AcGeIr in P4/nmm, tetragonal was studied in r²SCAN+rVV10, where its formation energy equals -0.8 eV per atom.